With r2SCAN, we obtain for tribarium tungstate [Fm-3m] a formation enthalpy of -2.9 eV atom⁻¹. With PBE+D2, we obtain for LiVC2O6 [R32] (remark: doubtful: it includes the strain energy of another functional's geometry) a formation enthalpy of -1.7 eV atom⁻¹. With PBE, we obtain for Ca2Mg4AsBi3 [Cm] a formation enthalpy of -0.6 eV atom⁻¹. Calculations on Hf4C3N [R-3m] with r2SCAN+rVV10 (remark: doubtful: it includes the strain energy of another functional's geometry) yield a formation enthalpy of -1.5 eV atom⁻¹. Calculations on Mg4Zn3O7 [Imm2] with MACE-MPA-0+D3(BJ) (machine-learned potential) yield a formation enthalpy of -2.3 eV atom⁻¹. Calculations on ZnSnPBi [Pmm2] with r2SCAN yield a formation enthalpy of 0.0 eV atom⁻¹. Calculations on Ti2W2NiCu3 [I4mm] with PBEsol (remark: doubtful: it includes the strain energy of another functional's geometry) yield a formation enthalpy of 0.1 eV atom⁻¹. Calculations on HfZrCN [P3m1] with PBE yield a formation enthalpy of -1.2 eV atom⁻¹. Calculations on GaInAsBi [R3m] with SCAN (remark: doubtful: it includes the strain energy of another functional's geometry) yield a formation enthalpy of -0.2 eV atom⁻¹. Calculations on BiPb2NbO6 [Pmm2] with PBE yield a formation enthalpy of -1.6 eV atom⁻¹. In the lab, Fe4N (Pm-3m) shows a formation enthalpy of -10.9 kJ/mol (298 K). Calculations on γ′-Fe4N [Pm-3m] with PBEsol yield a formation enthalpy of -0.1 eV atom⁻¹. With LDA, we obtain for LuGe2TaO6 [P4/mmm] (remark: doubtful: it includes the strain energy of another functional's geometry) a formation enthalpy of -2.2 eV atom⁻¹.